Simulation summary

hydroxylated α-cristobalite SiO2(101) with 4.9 single silanols per nm², etch step (*O)3Si(OH) + HF(g) + H2O(g) → (*O)2SiF(OH) + *OH + H2O(g) (HF breaking the Si-O back bond, with H2O as the proton's relay), 1.63 nm² cell; r²SCAN+rVV10; d(Si–F) of the new bond in the product: 1.59 Å; d(O–H) of the new bond in the product: 0.96 Å
a-InGaZnO (In:Ga:Zn = 1:3:2), Ga atom (neighbours O at 1.78, 1.80 and 1.86 Å; nearest metal Ga at 2.97 Å; 1.76 Å from the defect) at an O vacancy (charge +1; the missing O was bonded to 1 In and 3 Ga; nearest metals Ga at 1.6 Å, Ga at 1.8 Å, Ga at 2.3 Å, In at 2.4 Å and Ga at 3.2 Å); HSE06 on r²SCAN geometries (remark: not checked against measurements; a learned potential made the glass; this method's Ga and In couplings were 30 to 70% too small in two measured radicals; the isotropic part lacks core polarization; this form is never the stable one in HSE06); a_iso for ⁶⁹Ga: 594 MHz; ⁶⁹Ga hyperfine tensor principal component with the smallest absolute value: 542 MHz; ⁶⁹Ga hyperfine principal value (intermediate in magnitude): 544 MHz; largest-magnitude principal value of the ⁶⁹Ga hyperfine tensor: 695 MHz
Mo(CH2CHCCH2) on Mo(110); RPBE//rev-vdW-DF2 (remark: the same calculation in rev-vdW-DF2 missed its lab check; a bond is so stretched that an adsorbate may be little more than its pieces; some starts fell apart, so it may be short-lived); formation energy relative to Mo(s), CH4(g) and H2(g): 5.05 eV
surface reaction Al(CH3CH(CH2)CH3)Cl(ads) → Al(CH3CH(CH2)CH3)(ads) + Cl(ads) on Al3Sc(111) with Al/Sc termination; rev-vdW-DF2; Al–Cl distance in the transition state, breaking bond: 3.14 Å; abs(ν_imag) at the TS, rigid slab: 43 cm-1; ZPE correction to the forward barrier: -0.01 eV
gas-phase dissociative electron attachment e⁻ + Al(nPr)Cl2 → AlCl2 + nPr⁻; PBE0-D3(BJ)//ωB97X-D3(BJ) (remark: not checked against measurements); 0 K thermochemical threshold energy: 3.40 eV
Si, C-H pair (C_i–H_i), charge 0, C1 symmetry, local vibrational mode: the highest of 7, mainly a stretch of C-H; DFT-r2SCAN; anharmonic fundamental wavenumber without mode coupling: 2796 cm-1; anharmonic first-overtone frequency: 5435 cm-1; anharmonic v = 0 → 1 transition wavenumber on deuteration (H → D): 2080 cm-1; anharmonic H/D frequency ratio: 1.344; relative frequency shift due to anharmonicity Δν_anh/ν_harm: -5.1 %
bond-breaking step Si2H6* → SiH3SiH2* + H* on chlorine-precovered rhodium (111), 6.0 Cl nm⁻², 1.01 nm² cell; harmonic transition-state theory on RPBE//rev-vdW-DF2 (remark: the saddle has no imaginary mode on a rigid slab; the saddle is mainly another motion than the bond's breaking); log10 of the reactive sticking probability at 300 °C, assuming no blocking by the layer: -7.0
corundum (Al2O3), C-Zn pair (C_Al–Zn_Al), charge 0, C1 symmetry, local vibrational mode: the 2nd highest of 3; DFT-r2SCAN; mode kinetic energy fraction on the defect C: 0.74; mode kinetic energy fraction on O at 1.30 Å from the defect's C: 0.11; mode kinetic energy fraction on O at 1.32 Å from the defect's C: 0.09; mode kinetic energy fraction on O at 1.27 Å from the defect's C: 0.03; angle between the c axis and the displacement of the defect C atom: 89 degrees
interstitial Ca in amorphous SiO2, mean over cells' lowest sites; DD-PBE0 on r²SCAN geometries (remark: not checked against measurements; a learned potential made the glass); trap level Et − Ev (2+/0): 6.75 eV
a-InGaZnO (In:Ga:Zn = 1:2:1), O atom (bonded to 2 Ga and 1 Zn; 3.60 Å from the defect) at an O vacancy (charge +2; the missing O was bonded to 2 In and 1 Ga; nearest metals Ga at 2.0 Å, In at 2.0 Å, In at 2.9 Å, In at 3.4 Å and Ga at 3.5 Å); HSE06 on r²SCAN geometries (remark: such values missed their lab check; a learned potential made the glass; includes a lasting rearrangement of the glass; the sign means little, as η is near 1); ¹⁷O quadrupolar coupling constant C_Q: 5.53 MHz
SiHCl2(ads) → SiCl2(ads) + H(ads) on CoSi(100) with mixed Co/Si termination; r²SCAN+rVV10//rev-vdW-DF2 (remark: the same calculation in rev-vdW-DF2 missed its lab check; the slab's lower magnetic state isn't used; the top lies below the separated reactants or products); activation barrier relative to the adsorbed reactant: 0.23 eV
amorphous Si36O75H6 cell representing SiO2 with one OH per six silicon atoms, reaction Si-O + H2 → Si-H + H-O of one molecule with one Si-O bond, at one 1.63 Å bond picked for a low product, with the attacked Si bonded to 4 O, and the leaving O to 2 Si at an angle of 125° to the bond; r²SCAN+rVV10 (remark: not checked against measurements; the glass is a bond-switching model); reactant complex energy with respect to the isolated molecule and the empty glass: 0.18 eV
elementary step CCHCHCHCO* + O* → CCHCCHCO* + OH* on Co(0001); RPBE//rev-vdW-DF2 (remark: not checked against measurements); reaction energy with each species adsorbed separately: 0.42 eV
amorphous Si3N4, surface groups: 4.3 NH2/nm² + 4.3 NH/nm², reaction N-H* + MoO2Cl2 → N-MoO2Cl* + HCl at a full inhibitor layer of pivalic acid (bound by tBuCOOH + NH2* → C5H9O2* + NH3; 3.4 per nm²), 1.16 nm² cell, gas at 10 Pa; transition-state theory on r²SCAN+rVV10 (remark: not checked against measurements; from a constrained structure, not a true saddle; its edge-sharing tetrahedra may be unusually reactive; one patch of a glass that a learned potential made; the final products' energy is unknown; the slab has a lower form; with estimated vibrations); log10 of the net rate per site in s⁻¹ at 250 °C, for this reaction in the absence of competing ones: -29.6; log10 of the net rate per site in s⁻¹ at 400 °C, for this reaction in the absence of competing ones: -23.1; log10 of the net rate per site in s⁻¹ at 550 °C, for this reaction in the absence of competing ones: -18.9
reaction 9/2 Mo3Si(s) + Mo(CO)6(g) → 1/2 Mo5Si3(s) + 6 Mo2C(s) + 3 SiO2(s); optB88-vdW//rev-vdW-DF2 (remark: this method missed its lab check, putting depositions too far uphill); ΔE_rxn (electronic): -16.72 eV; free energy of reaction, ΔGr, at 200 °C and a partial pressure of 1 bar for each gas: -14.96 eV; free energy of reaction, ΔGr, at 300 °C and a partial pressure of 1 bar for each gas: -14.59 eV; free energy of reaction, ΔGr, at 400 °C and a partial pressure of 1 bar for each gas: -14.21 eV
gas-phase dissociation GeMe(OMe)⁺ → Ge(OMe)⁺ + CH3; ωB97M-V//ωB97X-D3(BJ) (remark: not checked against measurements); E_diss at 0 K: 0.97 eV
Ru(0001) surface with a 1/4 ML p(2×2) oxygen adlayer in hcp hollow sites, C atom (in C7H9; bonded to 3 H and C) of the adsorbed product of the step Ru(EtCp)2 → Ru(EtCp)* + EtCp*, coverage 0.99 per nm²; r²SCAN ΔSCF on r²SCAN+rVV10 geometries (remark: not checked against measurements; the product may have lower forms); initial-state part of the C 1s shift (relative to C bonded to 3 H and C in gaseous Ru(EtCp)2, after adding the adsorbate-free surface's work function): 1.83 eV
HfO2 [P21/c], baddeleyite structure, axes a < b < c, β = 100°, in shear on (011) along [-100], other stresses relaxed; DFT-r2SCAN (remark: this method missed its lab check; the functionals may not fail in the same way); ideal shear strength (ISS) taken as the first peak in true stress: 16.9 GPa; normalized ideal shear strength τ_max/G: 0.151
fluorine incorporated in place of oxygen in an amorphous Ga-Zn-O network (Ga-to-Zn ratio of 1 to 2), at an O site originally bonded to Ga at 1.85 Å, Zn at 1.97 Å, Zn at 2.02 Å, Zn at 2.12 Å; DFT-r2SCAN (remark: a learned potential made the glass; not checked against measurements; one site in one model); energy of the oxygen vacancy filling reaction with half a molecule of F2 (defect charge 0 unfilled and +1 filled, Fermi level at the conduction band minimum, negative if favoured): -4.75 eV; energy of the oxygen vacancy filling reaction with half a molecule of F2 (defect charge +2 unfilled and +1 filled, Fermi level at the conduction band minimum, negative if favoured): -4.75 eV
first transition state in the aqueous cleavage of the Si-O bond of Si(OH)3-OSO2OH (a cluster model of SiO2 in sulfuric acid) by OH⁻, 3 further explicit waters, etchant at 1 mol/L, associative path; at this point: Si-O forms; ωB97M-V/SMD//B3LYP-D4; WBI(Si–O_leaving): 0.58; intrinsic atomic orbital (IAO) charge on the Si center: 1.89 e; leaving-oxygen IAO charge: -0.95 e; Si-O Wiberg bond order (forming bond): 0.20
tungstenite (WS2) [P63/mmc], I dopant on a S site; DD-RSH-CAM (remark: this method missed its lab check); highest stable charge state: 1 e
the gas-phase dissociative ionization e⁻ + WCl2Br → WClBr⁺ + Cl + 2 e⁻; B2GP-PLYP-D3(BJ)//ωB97X-D3(BJ) (remark: not checked against measurements); 0 K thermochemical threshold energy: 12.33 eV
TiO2 in its rutile form, (101) film at +0.5% biaxial strain, space group P1, the ideal rutile cell's axes, single domain at 0 K and fixed strain; DFT-PBEsol (remark: the same calculation in r2SCAN+rVV10 missed its lab check; its symmetry isn't settled; undoped rutile TiO2 comes out much too soft); effective dielectric constant perpendicular to the film plane over a ±1 MV/cm field range: 386; out-of-plane induced polarization at 1 MV/cm (stiffer sense): 33.99 μC cm⁻²; out-of-plane energy storage density at 1 MV/cm (stiffer polarity): 11.06 J/cm³
clean tungsten (110) surface, reaction Hf(NMe2)4 → Hf(NMe2)3* + NMe2* (Hf(NMe2)4 = tetrakis(dimethylamido)hafnium) at a full inhibitor layer of isopropanol (bound by iPrOH → C3H7O* + ½ H2; 4.0 per nm²), 1.48 nm² cell, gas at 10 Pa; transition-state theory on rev-vdW-DF2//r²SCAN+rVV10 (remark: not checked against measurements; from a constrained structure, not a true saddle; the product can fall back, so it assumes a further step that takes 1 s; with estimated vibrations); log10 of the net rate per site in s⁻¹ at 150 °C, for this reaction in the absence of competing ones: -38.8; log10 of the net rate per site in s⁻¹ at 250 °C, for this reaction in the absence of competing ones: -35.2; log10 of the net rate per site in s⁻¹ at 350 °C, for this reaction in the absence of competing ones: -32.7